Task: estimate the r2SCAN result for hexagonal ordered Hf0.25Zr0.75 in P63/mmc, hexagonal.
Answer: ΔE_f 0.06 eV/atom

Task: estimate the r2SCAN+rVV10 result for tetragonal Ag2BaSiTe4 in I-42m, tetragonal.
Answer: ΔE_f -0.61 eV/atom

Task: estimate the r2SCAN result for hexagonal ScMo2C3 in P63/mmc, hexagonal.
Answer: ΔE_f -0.35 eV/atom

Task: estimate the r2SCAN+rVV10 result for tetragonal LaScGe in I4/mmm, tetragonal.
Answer: ΔE_f -0.84 eV/atom